DFT results

* Ta2Nb2In (C2/m, monoclinic): r2SCAN EFG V_zz (Ta) 21.7 ×10²¹ V/m², asymmetry parameter η of the Ta EFG tensor 0.46, absolute value of eQV_zz/h at the tantalum nucleus 1666 MHz, max. NQR freq. (Ta) 349 MHz, EFG V_zz (Nb) -5.54 ×10²¹ V/m², asymmetry parameter η of the Nb EFG tensor 0.28
* ordered SrSe0.75S0.25 (R-3m, rhombohedral): r²SCAN+rVV10 EFG V_zz (S) -0.77 ×10²¹ V/m², asymmetry parameter η of the S EFG tensor 0.00, absolute value of eQV_zz/h at the sulfur nucleus 1.29 MHz, max. NQR freq. (S) 0.644 MHz
* RaP3 (C2/m, monoclinic): r²SCAN+rVV10 EFG V_zz (Ra) -4.43 ×10²¹ V/m², asymmetry parameter η of the Ra EFG tensor 0.71
* Cs2TiW3O12 (R-3m): r2SCAN EFG V_zz (Cs) 0.77 ×10²¹ V/m², asymmetry parameter η of the Cs EFG tensor 0.00, absolute value of eQV_zz/h at the cesium nucleus 0.064 MHz, max. NQR freq. (Cs) 0.014 MHz, EFG V_zz (Ti) -1.47 ×10²¹ V/m², asymmetry parameter η of the Ti EFG tensor 0.00
* ScTaCo2Bi2 (Pmn21, orthorhombic): r2SCAN EFG V_zz (Sc) 1.13 ×10²¹ V/m², asymmetry parameter η of the Sc EFG tensor 0.08, absolute value of eQV_zz/h at the scandium nucleus 6.00 MHz, max. NQR freq. (Sc) 1.28 MHz, EFG V_zz (Ta) -3.14 ×10²¹ V/m², asymmetry parameter η of the Ta EFG tensor 0.46
* LiLaSbH (P4/nmm, tetragonal): r2SCAN EFG V_zz (H) -0.148 ×10²¹ V/m², asymmetry parameter η of the H EFG tensor 0.00, absolute value of eQV_zz/h at the hydrogen nucleus 0.010 MHz, max. NQR freq. (H) 0.008 MHz
* PbAl2S4 (Cccm): r2SCAN EFG V_zz (Pb) 8.39 ×10²¹ V/m², asymmetry parameter η of the Pb EFG tensor 0.58, EFG V_zz (Al) -1.28 ×10²¹ V/m², asymmetry parameter η of the Al EFG tensor 0.30, absolute value of eQV_zz/h at the aluminum nucleus 4.53 MHz, max. NQR freq. (Al) 1.34 MHz
* Y3ThRu4 (R-3m, rhombohedral): r2SCAN EFG V_zz (Th) 18.4 ×10²¹ V/m², asymmetry parameter η of the Th EFG tensor 0.00, absolute value of eQV_zz/h at the thorium nucleus 1386 MHz, max. NQR freq. (Th) 416 MHz
* NaCdIrCl6 (P-31c, trigonal): r²SCAN+rVV10 EFG V_zz (Na) -0.145 ×10²¹ V/m², asymmetry parameter η of the Na EFG tensor 0.00, absolute value of eQV_zz/h at the sodium nucleus 0.364 MHz, max. NQR freq. (Na) 0.182 MHz, EFG V_zz (Cd) 3.66 ×10²¹ V/m², asymmetry parameter η of the Cd EFG tensor 0.00
* CsRb2MgF5 (Immm): r2SCAN EFG V_zz (Cs) 14.7 ×10²¹ V/m², asymmetry parameter η of the Cs EFG tensor 0.35, absolute value of eQV_zz/h at the cesium nucleus 1.22 MHz, max. NQR freq. (Cs) 0.257 MHz, EFG V_zz (Rb) -5.27 ×10²¹ V/m², asymmetry parameter η of the Rb EFG tensor 0.14
* Ca3Pd12Bi (P4/mmm, tetragonal): r2SCAN EFG V_zz (Bi) -6.18 ×10²¹ V/m², asymmetry parameter η of the Bi EFG tensor 0.00, absolute value of eQV_zz/h at the bismuth nucleus 63.0 MHz, max. NQR freq. (Bi) 10.5 MHz
* ZnC2H6 (P21/c, monoclinic): r²SCAN+rVV10 EFG V_zz (Zn) -30.9 ×10²¹ V/m², asymmetry parameter η of the Zn EFG tensor 0.05, absolute value of eQV_zz/h at the zinc nucleus 91.0 MHz, max. NQR freq. (Zn) 27.3 MHz, EFG V_zz (C) -1.05 ×10²¹ V/m², asymmetry parameter η of the C EFG tensor 0.12